Relaxed structures from a DFT study of Sc on Au's site at the 1/2⟨110⟩ 60° dislocation in Au (Fm-3m)

They can include metastable forms and reference structures, such as a clean host or a free molecule. Learned potentials proposed many of the starting structures, and made any amorphous part.

The defect in the dipole's cell (Au629Sc), relaxed in PBEsol with the first 423 atoms held:
630
Lattice="43.9403 0 -0.7218 1.2405 28.2963 0.7132 0 0 8.6613" pbc="T T T"
Au 20.598 1.246 -0.286
Au 22.343 3.484 -0.265
Au 42.462 10.467 -0.264
Au 44.093 12.923 -0.321
Au 29.203 5.614 -0.243
Au 34.266 5.583 -0.192
Au 24.117 5.735 -0.234
Au 30.933 7.942 -0.177
Au 25.957 8.037 -0.189
Au 40.888 8.031 -0.162
Au 37.557 10.347 -0.157
Au 39.33 5.637 -0.109
Au 35.922 7.942 -0.146
Au 32.637 10.303 -0.128
Au 27.719 10.375 -0.126
Au 42.842 3.41 -0.025
Au 24.541 12.894 -0.036
Au 21.354 15.452 0.074
Au 23.052 17.79 0.144
Au 19.93 20.302 0.224
Au 3.418 10.666 0.269
Au 21.758 22.606 0.272
Au 23.527 24.86 0.304
Au 1.867 8.208 0.388
Au 1.799 15.387 0.369
Au 20.11 27.293 0.397
Au 0.494 5.775 0.713
Au 2.457 1.239 0.805
Au 4.097 3.591 0.917
Au 23.183 1.144 1.118
Au 7.662 1.351 1.085
Au 18.012 1.334 1.193
Au 12.848 1.4 1.218
Au 24.919 3.391 1.15
Au 19.751 3.582 1.217
Au 31.735 5.588 1.218
Au 26.666 5.664 1.198
Au 21.545 5.822 1.233
Au 5.761 5.899 1.224
Au 43.357 8.107 1.224
Au 40.011 10.398 1.245
Au 41.647 12.837 1.196
Au 9.334 3.659 1.262
Au 14.542 3.7 1.284
Au 36.798 5.597 1.295
Au 16.305 5.97 1.303
Au 33.429 7.931 1.283
Au 28.44 7.978 1.257
Au 38.409 7.977 1.301
Au 23.492 8.119 1.263
Au 18.646 8.322 1.307
Au 30.175 10.324 1.317
Au 35.1 10.313 1.308
Au 25.274 10.454 1.323
Au 43.805 1.14 1.448
Au 41.872 5.698 1.374
Au 11.007 5.981 1.366
Au 9.122 8.33 1.445
Au 13.89 8.419 1.369
Au 20.42 10.669 1.357
Au 15.572 10.831 1.417
Au 26.977 12.796 1.392
Au 22.11 13.006 1.426
Au 10.721 10.801 1.496
Au 12.356 13.234 1.533
Au 17.24 13.196 1.471
Au 23.786 15.341 1.499
Au 18.917 15.545 1.533
Au 4.005 22.616 1.545
Au 2.067 27.171 1.468
Au 5.866 10.718 1.619
Au 7.485 13.149 1.627
Au 9.132 15.587 1.625
Au 14.023 15.634 1.564
Au 20.619 17.889 1.6
Au 10.79 18.008 1.618
Au 15.715 18.008 1.606
Au 7.477 20.34 1.625
Au 12.456 20.394 1.639
Au 9.081 22.722 1.625
Au 5.604 24.982 1.56
Au 7.237 27.334 1.633
Au 4.296 8.295 1.67
Au 4.246 15.476 1.737
Au 5.88 17.917 1.686
Au 2.531 20.204 1.712
Au 22.399 20.224 1.661
Au 17.445 20.357 1.665
Au 14.144 22.739 1.703
Au 19.211 22.674 1.725
Au 10.732 25.063 1.705
Au 0.971 10.565 1.813
Au 2.598 13.026 1.765
Au 20.953 24.951 1.775
Au 15.841 25.058 1.786
Au 22.688 27.201 1.808
Au 12.407 27.382 1.825
Au 17.54 27.356 1.858
Au 1.488 3.501 2.22
Au 3.093 5.848 2.314
Au 5.052 1.319 2.366
Au 20.598 1.246 2.601
Au 10.262 1.38 2.627
Au 22.343 3.484 2.622
Au 6.723 3.623 2.591
Au 29.203 5.614 2.644
Au 42.462 10.467 2.623
Au 44.093 12.923 2.566
Au 15.429 1.388 2.66
Au 11.938 3.695 2.737
Au 17.148 3.66 2.698
Au 34.266 5.583 2.695
Au 24.117 5.735 2.653
Au 18.942 5.908 2.709
Au 30.933 7.942 2.711
Au 35.922 7.942 2.741
Au 25.957 8.037 2.698
Au 40.888 8.031 2.725
Au 21.054 8.219 2.725
Au 37.557 10.347 2.73
Au 39.33 5.637 2.779
Au 8.383 5.939 2.796
Au 13.651 5.997 2.784
Au 11.514 8.386 2.846
Au 16.263 8.397 2.781
Au 32.637 10.303 2.759
Au 27.719 10.375 2.761
Au 22.843 10.556 2.78
Au 17.998 10.77 2.828
Au 42.842 3.41 2.863
Au 13.146 10.839 2.897
Au 24.541 12.894 2.851
Au 19.678 13.114 2.891
Au 14.798 13.238 2.943
Au 3.031 24.902 2.941
Au 6.713 8.3 2.967
Au 8.297 10.752 2.992
Au 9.92 13.196 3.019
Au 21.354 15.452 2.961
Au 11.576 15.624 3.033
Au 16.472 15.608 2.99
Au 23.052 17.79 3.031
Au 18.173 17.963 3.049
Au 6.548 22.679 3.028
Au 4.653 27.264 2.984
Au 5.044 13.1 3.134
Au 6.69 15.538 3.118
Au 8.333 17.971 3.086
Au 13.252 18.023 3.052
Au 4.998 20.283 3.091
Au 19.93 20.302 3.111
Au 9.963 20.378 3.069
Au 14.952 20.387 3.098
Au 11.613 22.74 3.112
Au 8.168 25.039 3.072
Au 3.418 10.666 3.156
Au 3.428 17.845 3.199
Au 21.758 22.606 3.159
Au 16.676 22.719 3.165
Au 23.527 24.86 3.191
Au 18.393 25.019 3.232
Au 13.289 25.069 3.204
Au 9.827 27.364 3.191
Au 1.867 8.208 3.275
Au 1.799 15.387 3.256
Au 20.11 27.293 3.284
Au 14.975 27.384 3.3
Au 0.494 5.775 3.6
Au 2.457 1.239 3.692
Au 4.097 3.591 3.804
Au 23.183 1.144 4.005
Au 7.662 1.351 3.972
Au 24.919 3.391 4.037
Au 18.012 1.334 4.08
Au 12.848 1.4 4.105
Au 19.751 3.582 4.104
Au 9.334 3.659 4.149
Au 31.735 5.588 4.105
Au 26.666 5.664 4.085
Au 21.545 5.822 4.12
Au 5.761 5.899 4.111
Au 28.44 7.978 4.144
Au 43.357 8.107 4.111
Au 40.011 10.398 4.132
Au 41.647 12.837 4.083
Au 14.542 3.7 4.171
Au 36.798 5.597 4.182
Au 16.305 5.97 4.191
Au 33.429 7.931 4.17
Au 38.409 7.977 4.188
Au 23.492 8.119 4.15
Au 18.646 8.322 4.194
Au 30.175 10.324 4.204
Au 35.1 10.313 4.195
Au 25.274 10.454 4.21
Au 20.42 10.669 4.245
Au 43.805 1.14 4.335
Au 41.872 5.698 4.261
Au 11.007 5.981 4.253
Au 9.122 8.33 4.332
Au 13.89 8.419 4.257
Au 15.572 10.831 4.304
Au 26.977 12.796 4.279
Au 22.11 13.006 4.313
Au 10.721 10.801 4.383
Au 12.356 13.234 4.42
Au 17.24 13.196 4.358
Au 23.786 15.341 4.386
Au 18.917 15.545 4.42
Au 4.005 22.616 4.433
Au 5.604 24.982 4.447
Au 2.067 27.171 4.355
Au 5.866 10.718 4.506
Au 7.485 13.149 4.514
Au 9.132 15.587 4.512
Au 14.023 15.634 4.451
Au 20.619 17.889 4.487
Au 10.79 18.008 4.505
Au 15.715 18.008 4.493
Au 22.399 20.224 4.548
Au 7.477 20.34 4.512
Au 12.456 20.394 4.526
Au 9.081 22.722 4.512
Au 7.237 27.334 4.52
Au 4.296 8.295 4.557
Au 4.246 15.476 4.624
Au 5.88 17.917 4.573
Au 2.531 20.204 4.599
Au 17.445 20.357 4.552
Au 14.144 22.739 4.59
Au 19.211 22.674 4.612
Au 10.732 25.063 4.592
Au 0.971 10.565 4.7
Au 2.598 13.026 4.652
Au 20.953 24.951 4.662
Au 15.841 25.058 4.673
Au 22.688 27.201 4.695
Au 12.407 27.382 4.712
Au 17.54 27.356 4.746
Au 1.488 3.501 5.107
Au 3.093 5.848 5.201
Au 5.052 1.319 5.253
Au 20.598 1.246 5.488
Au 10.262 1.38 5.514
Au 15.429 1.388 5.547
Au 22.343 3.484 5.51
Au 6.723 3.623 5.478
Au 29.203 5.614 5.531
Au 24.117 5.735 5.54
Au 42.462 10.467 5.51
Au 44.093 12.923 5.453
Au 11.938 3.695 5.624
Au 17.148 3.66 5.586
Au 34.266 5.583 5.582
Au 18.942 5.908 5.596
Au 30.933 7.942 5.598
Au 35.922 7.942 5.628
Au 25.957 8.037 5.586
Au 40.888 8.031 5.612
Au 21.054 8.219 5.612
Au 32.637 10.303 5.647
Au 37.557 10.347 5.617
Au 27.719 10.375 5.648
Au 39.33 5.637 5.666
Au 8.383 5.94 5.683
Au 13.651 5.997 5.671
Au 11.514 8.386 5.733
Au 16.263 8.397 5.668
Au 22.843 10.556 5.667
Au 17.998 10.77 5.715
Au 24.541 12.894 5.738
Au 42.842 3.41 5.75
Au 13.145 10.839 5.784
Au 19.678 13.114 5.778
Au 14.798 13.238 5.83
Au 21.354 15.452 5.848
Au 3.031 24.902 5.828
Au 6.713 8.3 5.855
Au 8.297 10.752 5.879
Au 9.92 13.196 5.906
Au 11.576 15.624 5.92
Au 16.472 15.608 5.877
Au 23.052 17.79 5.918
Au 13.252 18.023 5.939
Au 18.173 17.963 5.936
Au 6.548 22.679 5.916
Au 4.653 27.264 5.871
Au 3.418 10.666 6.043
Au 5.044 13.1 6.021
Au 6.69 15.538 6.005
Au 8.333 17.971 5.973
Au 4.998 20.283 5.978
Au 19.93 20.302 5.998
Au 9.963 20.378 5.956
Au 14.952 20.387 5.985
Au 21.758 22.606 6.046
Au 11.613 22.74 5.999
Au 8.168 25.039 5.959
Au 1.799 15.387 6.143
Au 3.428 17.845 6.086
Au 16.676 22.719 6.052
Au 23.527 24.86 6.078
Au 18.393 25.019 6.119
Au 13.289 25.069 6.091
Au 9.827 27.364 6.078
Au 1.867 8.208 6.162
Au 20.11 27.293 6.171
Au 14.975 27.384 6.187
Au 0.494 5.775 6.487
Au 2.457 1.239 6.579
Au 4.097 3.591 6.692
Au 23.183 1.144 6.893
Au 7.662 1.351 6.859
Au 24.919 3.391 6.925
Au 18.012 1.334 6.968
Au 12.848 1.4 6.992
Au 19.751 3.582 6.991
Au 9.334 3.659 7.037
Au 31.735 5.588 6.992
Au 26.666 5.664 6.973
Au 21.545 5.822 7.007
Au 5.761 5.899 6.998
Au 28.44 7.978 7.031
Au 23.492 8.119 7.038
Au 43.357 8.107 6.999
Au 40.011 10.398 7.019
Au 41.647 12.837 6.971
Au 14.542 3.7 7.058
Au 36.798 5.597 7.069
Au 41.872 5.698 7.149
Au 11.007 5.981 7.14
Au 16.305 5.97 7.078
Au 33.429 7.931 7.057
Au 38.409 7.977 7.075
Au 18.646 8.322 7.081
Au 13.89 8.419 7.144
Au 30.175 10.324 7.091
Au 35.1 10.313 7.083
Au 25.274 10.454 7.098
Au 20.42 10.669 7.131
Au 43.805 1.14 7.223
Au 9.122 8.33 7.219
Au 15.572 10.831 7.191
Au 26.977 12.796 7.167
Au 22.11 13.006 7.2
Au 17.24 13.196 7.245
Au 2.067 27.171 7.242
Au 10.721 10.801 7.27
Au 12.356 13.234 7.307
Au 23.786 15.341 7.274
Au 18.917 15.545 7.307
Au 14.023 15.634 7.338
Au 4.005 22.616 7.32
Au 5.604 24.982 7.334
Au 4.296 8.295 7.444
Au 5.866 10.718 7.393
Au 7.485 13.149 7.402
Au 9.132 15.587 7.399
Au 20.619 17.889 7.374
Au 10.79 18.008 7.392
Au 15.715 18.008 7.38
Au 22.399 20.224 7.435
Au 7.477 20.34 7.399
Au 12.456 20.394 7.413
Au 17.445 20.357 7.439
Au 9.081 22.722 7.399
Au 7.237 27.334 7.407
Au 2.598 13.026 7.539
Au 4.246 15.476 7.511
Au 5.88 17.917 7.461
Au 2.531 20.204 7.486
Au 14.144 22.739 7.477
Au 19.211 22.674 7.499
Au 20.953 24.951 7.549
Au 10.732 25.063 7.479
Au 0.971 10.565 7.586
Au 15.841 25.058 7.56
Au 22.688 27.201 7.582
Au 12.407 27.382 7.599
Au 17.54 27.356 7.633
Au 1.488 3.502 7.994
Au 5.052 1.319 8.14
Au 3.093 5.848 8.088
Au 10.262 1.38 8.401
Au 15.429 1.388 8.434
Au 6.723 3.623 8.365
Au 11.938 3.695 8.511
Au 17.148 3.66 8.472
Au 18.942 5.908 8.483
Au 21.054 8.219 8.499
Au 8.383 5.939 8.569
Au 13.651 5.997 8.558
Au 11.514 8.386 8.62
Au 16.263 8.397 8.555
Au 22.843 10.556 8.554
Au 17.998 10.77 8.602
Au 6.713 8.3 8.741
Au 13.146 10.839 8.671
Au 19.678 13.114 8.665
Au 14.798 13.238 8.717
Au 3.031 24.902 8.715
Au 8.297 10.752 8.766
Au 9.92 13.196 8.793
Au 11.576 15.624 8.807
Au 16.472 15.608 8.764
Au 13.252 18.023 8.826
Au 18.173 17.963 8.823
Au 9.963 20.378 8.843
Au 6.548 22.679 8.802
Au 8.168 25.039 8.846
Au 4.653 27.264 8.757
Au 5.044 13.1 8.908
Au 6.69 15.538 8.892
Au 8.333 17.971 8.86
Au 4.998 20.283 8.865
Au 14.952 20.387 8.872
Au 11.613 22.74 8.886
Au 16.676 22.719 8.939
Au 3.428 17.845 8.973
Au 18.393 25.019 9.006
Au 13.289 25.069 8.977
Au 9.827 27.364 8.965
Au 14.975 27.384 9.074
Au 30.898 0.946 -0.377
Au 25.762 1.048 -0.358
Au 36.048 0.956 -0.275
Au 27.481 3.318 -0.308
Au 32.587 3.258 -0.283
Au 37.706 3.28 -0.155
Au 39.204 12.779 -0.186
Au 40.849 15.216 -0.2
Au 42.471 17.648 -0.219
Au 41.22 1.05 -0.068
Au 29.419 12.726 -0.065
Au 34.316 12.695 -0.104
Au 35.976 15.117 -0.089
Au 37.598 17.563 -0.061
Au 31.092 15.089 -0.016
Au 26.217 15.23 0.035
Au 32.749 17.476 0.033
Au 39.174 20.022 -0.033
Au 27.898 17.573 0.099
Au 29.636 19.94 0.145
Au 34.379 19.929 0.096
Au 32.244 22.331 0.141
Au 37.469 22.379 0.131
Au 24.84 20.127 0.201
Au 26.923 22.434 0.218
Au 33.944 24.618 0.179
Au 28.721 24.676 0.23
Au 39.148 24.698 0.319
Au 30.444 26.944 0.266
Au 35.611 26.944 0.294
Au 25.272 27.098 0.326
Au 40.818 27.001 0.544
Au 42.776 22.468 0.579
Au 44.384 24.811 0.691
Au 33.466 0.943 1.096
Au 28.331 0.98 1.066
Au 30.032 3.279 1.133
Au 35.144 3.259 1.213
Au 43.294 15.286 1.17
Au 38.633 0.983 1.281
Au 36.763 12.727 1.303
Au 38.411 15.166 1.307
Au 40.025 17.602 1.316
Au 41.593 20.024 1.27
Au 40.27 3.332 1.358
Au 31.868 12.692 1.362
Au 33.537 15.082 1.396
Au 35.178 17.494 1.439
Au 28.653 15.143 1.455
Au 30.322 17.502 1.51
Au 36.77 19.98 1.494
Au 25.476 17.677 1.568
Au 32.001 19.901 1.564
Au 27.249 20.021 1.62
Au 34.858 22.337 1.552
Au 29.547 22.366 1.626
Au 31.326 24.632 1.643
Au 40.119 22.421 1.689
Au 24.321 22.522 1.692
Au 36.534 24.657 1.663
Au 26.117 24.762 1.71
Au 33.017 26.939 1.713
Au 27.858 27.005 1.733
Au 0.979 17.745 1.847
Au 38.204 26.964 1.83
Au 41.776 24.729 1.986
Au 43.414 27.075 2.109
Au 25.761 1.048 2.529
Au 30.889 0.964 2.509
Au 36.044 0.954 2.612
Au 27.481 3.318 2.579
Au 32.588 3.257 2.605
Au 44.023 20.101 2.551
Au 37.706 3.279 2.732
Au 39.204 12.775 2.701
Au 40.849 15.217 2.687
Au 42.471 17.649 2.669
Au 41.218 1.049 2.819
Au 29.42 12.727 2.822
Au 34.317 12.695 2.783
Au 35.98 15.102 2.8
Au 37.599 17.566 2.828
Au 31.094 15.091 2.872
Au 26.217 15.231 2.922
Au 32.752 17.478 2.918
Au 39.18 20.024 2.859
Au 1.445 22.538 2.919
Au 27.898 17.572 2.986
Au 29.632 19.943 3.034
Au 34.378 19.927 2.976
Au 32.196 22.33 3.03
Au 37.496 22.378 3.022
Au 24.839 20.126 3.088
Au 26.909 22.434 3.105
Au 33.918 24.631 3.078
Au 28.717 24.678 3.117
Au 39.15 24.695 3.208
Au 30.44 26.949 3.154
Au 35.603 26.94 3.181
Au 25.271 27.098 3.213
Au 40.816 26.999 3.431
Au 42.788 22.47 3.464
Au 44.386 24.813 3.579
Au 33.466 0.943 3.983
Au 28.331 0.979 3.955
Au 30.033 3.276 4.028
Au 35.144 3.259 4.1
Au 43.294 15.286 4.057
Au 38.634 0.984 4.168
Au 40.27 3.333 4.244
Au 36.763 12.725 4.195
Au 38.412 15.166 4.191
Au 40.027 17.604 4.204
Au 41.598 20.025 4.159
Au 31.867 12.692 4.25
Au 28.654 15.143 4.342
Au 33.536 15.082 4.284
Au 35.178 17.499 4.316
Au 30.323 17.502 4.398
Au 32.002 19.901 4.446
Au 36.773 19.985 4.373
Au 25.476 17.677 4.455
Au 27.249 20.023 4.506
Au 34.852 22.342 4.476
Au 29.545 22.367 4.511
Au 31.326 24.634 4.53
Au 36.534 24.658 4.54
Au 40.125 22.422 4.571
Au 24.323 22.522 4.583
Au 26.117 24.763 4.599
Au 33.015 26.942 4.589
Au 27.858 27.006 4.621
Au 0.979 17.745 4.734
Au 38.205 26.966 4.717
Au 41.775 24.729 4.873
Au 43.416 27.075 4.996
Au 30.898 0.944 5.398
Au 25.762 1.048 5.416
Au 44.025 20.101 5.441
Au 36.045 0.957 5.499
Au 27.481 3.317 5.467
Au 32.586 3.258 5.492
Au 37.706 3.279 5.618
Au 39.204 12.779 5.588
Au 40.849 15.217 5.575
Au 42.472 17.648 5.556
Au 41.221 1.05 5.706
Au 29.419 12.725 5.709
Au 34.317 12.694 5.67
Au 35.975 15.117 5.686
Au 37.599 17.563 5.714
Au 39.178 20.028 5.747
Au 31.092 15.089 5.76
Au 26.217 15.23 5.809
Au 32.749 17.476 5.805
Au 1.439 22.539 5.809
Au 27.898 17.573 5.873
Au 29.634 19.941 5.922
Au 34.383 19.933 5.855
Au 32.247 22.337 5.916
Au 37.473 22.386 5.91
Au 24.84 20.126 5.975
Au 26.923 22.434 5.993
Au 33.947 24.62 5.977
Au 28.72 24.677 6.004
Au 30.443 26.944 6.041
Au 39.151 24.7 6.098
Au 35.61 26.945 6.07
Au 25.272 27.098 6.1
Au 40.822 27.002 6.317
Au 42.775 22.469 6.353
Au 44.383 24.811 6.467
Au 28.332 0.978 6.841
Au 33.466 0.945 6.871
Au 30.035 3.272 6.911
Au 43.294 15.285 6.945
Au 35.144 3.26 6.988
Au 41.596 20.024 7.046
Au 38.646 0.995 7.056
Au 40.275 3.338 7.132
Au 31.869 12.694 7.137
Au 36.762 12.731 7.079
Au 38.41 15.167 7.079
Au 40.024 17.603 7.09
Au 28.653 15.144 7.229
Au 33.537 15.084 7.17
Au 35.174 17.512 7.208
Au 30.325 17.507 7.284
Au 25.477 17.677 7.342
Au 32.015 19.912 7.331
Au 36.757 19.998 7.263
Au 27.25 20.022 7.394
Sc 34.873 22.309 7.352
Au 29.565 22.363 7.399
Au 31.323 24.627 7.417
Au 36.521 24.651 7.43
Au 40.109 22.42 7.46
Au 24.327 22.522 7.468
Au 26.118 24.763 7.485
Au 33.025 26.925 7.482
Au 27.86 27.005 7.508
Au 0.98 17.744 7.621
Au 38.221 26.981 7.605
Au 41.773 24.727 7.761
Au 43.414 27.074 7.883
Au 44.024 20.1 8.327
Au 1.438 22.538 8.695
